Calculations on AgGaP2S6 (space group C2, monoclinic) with HSE06 yield a theoretical electronic band gap of 2.0 eV.